Simulation summary

r²SCAN gives vanadium on the hafnium site in ordered Hf₂Ge₀.₅Si₀.₅ (#124) (site fraction 1/16) a substitution energy of 1.10 eV.

GAM gives gold on the magnesium site (site 2 of 2) in ordered Mg₀.₅Hg₀.₅S (#8) (site fraction 1/8) (remark: doubtful: it includes the strain energy of another functional's geometry) a substitution energy of 3.33 eV.

HSE06 predicts that boron on the nitrogen site (site 1 of 5) in Ti₂Nb₄CN₅ (#1) (site fraction 1/15) (remark: doubtful: it includes the strain energy of another functional's geometry) has a substitution energy of 1.27 eV.

PBEsol predicts that phosphorus on the boron site in SrPt₂B (#153) (site fraction 1/9) has a substitution energy of -1.52 eV.

BEEF-vdW gives sulfur on the arsenic site in ordered In₀.₇₅Al₀.₂₅As₀.₂₅Sb₀.₇₅ (#156) (site fraction 1/4) a substitution energy of -0.22 eV.

HSE06 predicts that boron on the carbon site in TiTa₂C₂ (#15) (site fraction 1/12) has a substitution energy of 0.68 eV.

r2SCAN+SOC gives sulfur on the tellurium site in La₃Te₄ (#220) (site fraction 1/16) (remark: doubtful: it includes the strain energy of another functional's geometry) a substitution energy of -0.67 eV.

r²SCAN predicts that Pb substituting for Ag in YAgAl4Ge2 (R-3m) (1 in 4) has a substitution energy of 2.63 eV.

MACE-MPA-0 (machine-learned potential) predicts that Al substituting for Zn (site 1 of 3) in Cd3HgZn3Te7 (R3m) (1 in 9) has a substitution energy of 0.58 eV.

r2SCAN+rVV10 gives Al substituting for Zn (next to 1 W, 5 Zn and 8 Zr) in Zr4WZn3 (P4/mmm) (1 in 12) a substitution energy of -0.41 eV.

rev-vdW-DF2 predicts that Si substituting for P in BaAs2P (C2/m) (1 in 8) (remark: doubtful: it includes the strain energy of another functional's geometry) has a substitution energy of 0.77 eV.

PET-OMat-S (machine-learned potential) gives lutetium on the yttrium site in Y₂GaTe (#166) (site fraction 1/14) a substitution energy of 0.27 eV.

vdW-DF-C09 gives Ag substituting for Zn in orthorhombic ZnSiN2 (Pna21) (1 in 8) (remark: doubtful: it includes the strain energy of another functional's geometry) a substitution energy of 3.67 eV.

MS-PBEl predicts that Zr substituting for Ti in L12 TiIr3 (Pm-3m) (1 in 8) (remark: doubtful: it includes the strain energy of another functional's geometry) has a substitution energy of 0.24 eV.

HSE06 predicts that aluminum on the tin site in NiCuSn₂ (#164) (site fraction 1/18) has a substitution energy of 0.01 eV.

r2SCAN+rVV10 gives indium on the cadmium site (next to 2 S, 1 Se and 1 Te) in Cd₆S₄SeTe (#1) (site fraction 1/12) a substitution energy of 0.91 eV.